Computed values

NiFeKAs2 (I-4m2) by DFT-r2SCAN -> net moment 0.0 μB/atom
Li2NiGeO4 (Imma) by DFT-r2SCAN -> energy of formation -1.9 eV/atom
NaLu2TaO4F4 (I-4) by DFT-HSE06 -> computed band gap 7.1 eV
OH3Cl (R3m) by DFT-PBE -> energy of formation -0.9 eV/atom